Computed values

one Ne atom on free-standing monolayer 1H-WS2 with one S vacancy in the upper face
functional: r2SCAN+rVV10
remark: r2SCAN+rVV10 missed its lab check on the few such cases measured
energy of the penetration transition state with respect to the free gas: 9.16 eV
adsorption energy (in its physisorption well on the upper side, negative if bound): -0.088 eV
barrier to pass through the sheet from its physisorption well on the upper side: 9.25 eV

one H2O molecule on free-standing pristine monolayer InSe
functional: r2SCAN+rVV10
remark: r2SCAN+rVV10 missed its lab check on the few such cases measured; bonds of the sheet break open
energy of the penetration transition state with respect to the free gas: 1.65 eV
E_a for membrane permeation (from the physisorbed state): 1.81 eV

single He atom on a freestanding 1H-WS2 monolayer with one S vacancy in the top surface
functional: rev-vdW-DF2 on r2SCAN+rVV10 geometries
remark: r2SCAN+rVV10 missed its lab check on the few such cases measured; partly strain, at r2SCAN+rVV10's lattice constant
energy of the penetration transition state with respect to the free gas: 5.63 eV
barrier to pass through the sheet from its physisorption well on the upper side: 5.66 eV

one HCl molecule on free-standing single-layer graphene with one O-substituted nanopore (six C atoms of one ring removed, 6 edge C → O)
functional: r2SCAN+rVV10
remark: r2SCAN+rVV10 missed its lab check on the few such cases measured
energy of the penetration transition state with respect to the free gas: 0.46 eV
physisorption energy (negative if bound): -0.288 eV
E_a for membrane permeation (from the physisorbed state): 0.75 eV

one Cl2 molecule on free-standing pristine hexagonal bilayer SiO2
functional: RPBE-D3(0) on r2SCAN+rVV10 geometries
remark: r2SCAN+rVV10 missed its lab check on the few such cases measured; partly strain, at r2SCAN+rVV10's lattice constant
energy of the penetration transition state with respect to the free gas: 1.95 eV
E_a for membrane permeation (from the physisorbed state): 2.18 eV
energy needed to climb from the intrapore minimum to the highest point on the way through: 0.61 eV

one Ne atom on free-standing monolayer 1H-MoS2 with one S vacancy in the upper face
functional: r2SCAN+rVV10
remark: r2SCAN+rVV10 missed its lab check on the few such cases measured
energy of the penetration transition state with respect to the free gas: 8.12 eV
adsorption energy (in its physisorption well on the upper side, negative if bound): -0.087 eV
barrier to pass through the sheet from its physisorption well on the upper side: 8.21 eV

one N2 molecule on suspended single-layer h-BN with a tetravacancy (one N plus its three neighbors) whose 6 edge atoms are substituted with O
functional: RPBE-D3(0) on r2SCAN+rVV10 geometries
remark: r2SCAN+rVV10 missed its lab check on the few such cases measured; partly strain, at r2SCAN+rVV10's lattice constant
energy of the penetration transition state with respect to the free gas: 1.05 eV
E_a for membrane permeation (from the physisorbed state): 1.18 eV

one Kr atom on free-standing graphene with a ten-atom hole (two fused rings) whose 8 rim atoms each carry one H
functional: HSE06-D3(BJ) on r2SCAN+rVV10 geometries
remark: r2SCAN+rVV10 missed its lab check on the few such cases measured; partly strain, at r2SCAN+rVV10's lattice constant
energy of the penetration transition state with respect to the free gas: 0.54 eV
E_a for membrane permeation (from the physisorbed state): 0.70 eV

one Ar atom on free-standing pristine graphene
functional: HSE06-D3(BJ) on r2SCAN+rVV10 geometries
remark: r2SCAN+rVV10 missed its lab check on the few such cases measured; bonds of the sheet break open; partly strain, at r2SCAN+rVV10's lattice constant
energy of the penetration transition state with respect to the free gas: 19.61 eV
E_a for membrane permeation (from the physisorbed state): 19.71 eV

one He atom on free-standing monolayer 1T-HfS2 with one S vacancy in the upper face
functional: r2SCAN+rVV10
remark: r2SCAN+rVV10 missed its lab check on the few such cases measured
energy of the penetration transition state with respect to the free gas: 2.27 eV
adsorption energy (in its physisorption well on the upper side, negative if bound): -0.021 eV
barrier to pass through the sheet from its physisorption well on the upper side: 2.29 eV

one Kr atom on free-standing monolayer h-BN with a ten-atom hole (two fused rings) whose 8 rim atoms each carry one H, the relaxed defect's two sides differ, and one is called the upper
functional: HSE06-D3(BJ) on r2SCAN+rVV10 geometries
remark: r2SCAN+rVV10 missed its lab check on the few such cases measured; partly strain, at r2SCAN+rVV10's lattice constant
energy of the penetration transition state with respect to the free gas: 0.48 eV
barrier to pass through the sheet from its physisorption well on the upper side: 0.60 eV

atomic argon (one atom) on a freestanding monolayer h-BN nanosheet with a single N-site vacancy, the relaxed defect's two sides differ, and one is called the upper
functional: r2SCAN+rVV10
remark: r2SCAN+rVV10 missed its lab check on the few such cases measured
energy of the penetration transition state with respect to the free gas: 8.48 eV
adsorption energy (in its physisorption well on the upper side, negative if bound): -0.107 eV
barrier to pass through the sheet from its physisorption well on the upper side: 8.59 eV